Calculated properties

MoOF4 in P21/c
functional: r2SCAN+rVV10
shear modulus: 10 GPa
Young's modulus: 24 GPa

ordered Ge0.2Si0.8C in P6_3mc
functional: r2SCAN+rVV10
shear modulus: 192 GPa
Young's modulus: 448 GPa

La2PbBi in Cmcm
functional: r2SCAN
shear modulus: 26 GPa
Young's modulus: 67 GPa

Li4SrCa3Al4N8 in P1
functional: r2SCAN
shear modulus: 90 GPa
Young's modulus: 213 GPa

Bi3TiF13 in Cmcm
functional: r2SCAN
shear modulus: 18 GPa
Young's modulus: 46 GPa

As7Cl3 in P-3
functional: r2SCAN+rVV10
shear modulus: 12 GPa
Young's modulus: 29 GPa

Cu(HSO4)2 in P2_1/c
functional: r2SCAN+U+rVV10
shear modulus: 19 GPa
Young's modulus: 49 GPa

NiCu12Ga3 in P4/mmm
functional: r2SCAN
shear modulus: 53 GPa
Young's modulus: 142 GPa

La2Sc2SnGeO in C2/m
functional: r2SCAN
shear modulus: 50 GPa
Young's modulus: 123 GPa

LaAlN in P4/nmm
functional: r2SCAN+rVV10
shear modulus: 37 GPa
Young's modulus: 100 GPa

RhVO4 in Cmcm
functional: r2SCAN
shear modulus: 56 GPa
Young's modulus: 143 GPa

Lu2UO6 in P42/mnm
functional: r2SCAN
shear modulus: 68 GPa
Young's modulus: 179 GPa

half-Heusler HfPtSn
functional: r2SCAN+rVV10
shear modulus: 75 GPa
Young's modulus: 194 GPa

rhombohedral perovskite LaAlO3
functional: r2SCAN
shear modulus: 110 GPa
Young's modulus: 280 GPa

PdB2O4 in I-42d
functional: r2SCAN+rVV10
shear modulus: 119 GPa
Young's modulus: 300 GPa

PbCd3Si2O9 in P2_1/c
functional: r2SCAN
shear modulus: 46 GPa
Young's modulus: 124 GPa

Hf2Fe3Si in P6_3/mmc
functional: PBEsol
shear modulus: 110 GPa
Young's modulus: 279 GPa

HfTaBi in P4/nmm
functional: r2SCAN
shear modulus: 17 GPa
Young's modulus: 44 GPa

WAs2 in C2/m
functional: PBEsol
shear modulus: 95 GPa
Young's modulus: 239 GPa

BaLaPtSi3 in Cmme
functional: r2SCAN
shear modulus: 52 GPa
Young's modulus: 129 GPa

Li3Y3Te2O12 in Ia-3d
functional: r2SCAN
shear modulus: 78 GPa
Young's modulus: 195 GPa

1T-VSe2 in P-3m1
functional: r2SCAN+rVV10
shear modulus: 8 GPa
Young's modulus: 23 GPa

murdochite-type Ni6MnO8 in Fm-3m
functional: r2SCAN+U
shear modulus: 96 GPa
Young's modulus: 245 GPa

MgZnAlO2(BO3) in Pbam
functional: r2SCAN
shear modulus: 89 GPa
Young's modulus: 230 GPa